Q: What does PBEsol on r2SCAN geometries give for interstitial N (1.3 Å outside the electrode's outer plane; nearest its centre are N at 0.0 Å, Al at 1.9 Å and Mo at 2.0 Å) in a stack of amorphous Al2O3 sandwiched between Mo(110) electrodes with 6.2 additional O atoms/nm² (remark: atoms' shifts narrowly missed their lab check; one small model of the interface; the stack has a lower, rebuilt form; includes a wider rearrangement of the stack)?
A: The defect-induced initial-state Al 2p CLS of a single atom at 1.9 Å from the centre of the defect is -0.66 eV, the initial-state Mo 3d core-electron binding energy shift (ΔCEBE) induced by the defect on one atom lying 2.0 Å from its centre, the lower in value of 2 classes at that radius is -0.06 eV, the initial-state Mo 3d core-level shift (CLS) in binding energy due to the defect for a single atom at 2.0 Å from its centre (higher in value of 2 inequivalent sites there) is 0.21 eV, the defect-induced initial-state Mo 3d CLS of a single atom at 2.1 Å from the centre of the defect is 0.45 eV, the defect-induced initial-state O 1s CLS of a single atom at 2.5 Å from the centre of the defect is -0.41 eV and the initial-state O 1s core-electron binding energy shift (ΔCEBE) induced by the defect on one atom lying 2.8 Å from its centre, the lower in value of 2 classes at that radius is -0.66 eV.